DFT (r2SCAN) gives interstitial hydrogen (H$_\text{i}$) in rhombohedral LAO [No. 167] (charge -1, Ci symmetry, local vibrational mode: the 2nd highest of 3) a KE(defect H)/KE(mode) of 0.92, a mode kinetic energy fraction on O at 2.10 Å from the defect H atom (higher value of 2 such neighbors) of 0.03, a fractional contribution to the mode's kinetic energy from the smaller contributor of 2 oxygen atoms 2.10 Å from the defect's hydrogen of 0.03 and an angle between the c axis and the displacement of the defect H atom of 41 °.